Simulation summary

Compound	Space group	System	Method	Remark	Result
amorphous In-Ga-Zn oxide (In:Ga:Zn = 2:1:1)	-	Ga atom (bonded to 5 O at 1.89 to 1.96 Å), defect-free, quenched sample 2	LAK on r²SCAN geometries	such values missed their lab check; a learned potential made the glass	⁷¹Ga C_Q 12.7 MHz
initially bare anatase TiO2(101), after adsorbing 1.7 HF per nm²	-	1.16 nm² cell	r²SCAN+rVV10	-	back bonds broken per computational cell 0.0
RuO4 on chlorinated monoclinic HfO2(-111) with 2.3 terminal and 6.9 bridging Cl per nm²	-	undissociated, 0.76 molecules/nm²	rev-vdW-DF2//r²SCAN+rVV10	not checked against measurements	adsorption energy E_ads (negative = exothermic) -0.28 eV
rhombohedral-stacked bilayer BN (Ab Bc from bottom to top)	-	under -1% biaxial strain, stacking listed bottom to top, anions in uppercase	HSE06-D3(BJ) on r²SCAN+rVV10 geometries	not checked against measurements	electrostatic potential offset between vacuum plateaus (top minus bottom) 103.7 mV
H-terminated Si(110) (one H per surface Si atom)	-	etch step (*Si)(*SiH)2SiH + H2O(g) → (*SiH)2SiH(OH) + *SiH (H2O breaking the Si-Si back bond), simulation cell of 1.25 nm²	transition-state theory on r²SCAN+rVV10	this method missed its lab check on barriers	base-10 logarithm of the reaction rate in s⁻¹ per unoccupied site, starting from the gaseous reactant at 1 Torr and 25 °C -20.6; base-10 logarithm of the reaction rate in s⁻¹ per unoccupied site, starting from the gaseous reactant at 1 Torr and 250 °C -10.7; base-10 logarithm of the reaction rate in s⁻¹ per unoccupied site, starting from the gaseous reactant at 1 Torr and 600 °C -5.3; base-10 logarithm of the first-order rate constant in s⁻¹ for reaction of the adsorbed reactant at 25 °C -14.6
bixbyite In2O3	Ia-3, cubic	Ca replacing In (CaIn), C2 site of the In sublattice, net charge -1, 1x10^20 defects per cm^3, ignoring scattering by free electrons and holes	HSE06 (partly with r²SCAN force constants) + T-matrix and Boltzmann transport	the same calculation in r2SCAN missed its lab check on dopants that give free carriers; the defect's scattering is probably a little low	relative decrease in lattice thermal conductivity κL at 300 K 3.9 %; increase in inverse thermal conductivity at 300 K 3.2 m K/kW
the gas-phase ion-pair formation e⁻ + SiF4(NH3) → SiF3(NH3)⁺ + F⁻ + e⁻	-	-	ωB97M-V//ωB97X-D3(BJ)	not checked against measurements	thermochemical reaction threshold ΔE(0 K) 8.97 eV
gaseous SnCl2(NEt2)	-	name: dichloro(diethylamido)tin	ωB97M-V//ωB97X-D3(BJ)	-	Cl(3p) character of the hole left by vertical ionisation 35 %; Sn(5s) character of the hole left by vertical ionisation 30 %; Sn(5p) character of the hole left by vertical ionisation 24 %; N(2p) character of the hole left by vertical ionisation 5 %; root-mean-square orbital radius r_rms of the electron removed by vertical ionization 2.2 angstrom
cubic Ca1 F2	Fm-3m, cubic	fluorite phase, (111)[11-2] shear deformation with the remaining strain components free to relax	r²SCAN	not checked against measurements; approximate; only a few wavevectors were tested	true stress at the onset of the first instability (soft phonon mode) 7.79 GPa; shear strain (engineering) at the first loss of stability 16.3 %
amorphous InGaZnO4 with 6.9×10¹⁴ OH/cm²	-	reaction HfCl4 → HfCl3* + Cl* at a full inhibitor layer of (dimethylamino)trimethylsilane (bound by SiMe3(NMe2) + H* → SiC3H9* + C2H7N; 3.4 per nm²), A = 1.16 nm², P = 10 Pa	transition-state theory on HSE06-D3(BJ)//r²SCAN+rVV10	not checked against measurements; from a constrained structure, not a true saddle; one patch of a glass that a learned potential made; the product can fall back, so it assumes a further step that takes 1 s; the slab has a lower form; with estimated vibrations	log10 of the net rate per site in s⁻¹ at 150 °C, for this reaction in the absence of competing ones -22.2; log10 of the net rate per site in s⁻¹ at 250 °C, for this reaction in the absence of competing ones -20.6; log10 of the net rate per site in s⁻¹ at 350 °C, for this reaction in the absence of competing ones -19.5
wurtzite AlN	P63mc, hexagonal	interstitial H (H_i), q = +1, w/o free-carrier scattering, directional avg.	PBEsol (partly with r²SCAN force constants) + T-matrix and Boltzmann transport	the same calculation in r2SCAN missed its lab check on dopants that give free carriers; the defect's scattering is probably a little low; rough, as an atom is too loosely held to be harmonic	κ_lat(300 K) at a defect concentration of 1×10¹⁷ cm⁻³ 308 W/m·K; lattice thermal conductivity at 300 K for a defect concentration of 1 × 10¹⁸ cm⁻³ 290 W/m·K; κ_lat(300 K) at a defect concentration of 1×10¹⁹ cm⁻³ 235 W/m·K; lattice thermal conductivity (LTC) with 1 × 10^20 defects/cm^3 at T = 300 K 113 W/m·K; phonon thermal conductivity at 300 K and a defect density of 1 × 10²¹ cm⁻³ 28.8 W/m·K
Hf(OEt)4 adsorbed on bare Ru(0001)	-	undissociated, 0.63 molecules/nm²	r²SCAN+rVV10	-	adsorbate net charge from Bader analysis -0.16 e; ΔΦ -1.17 eV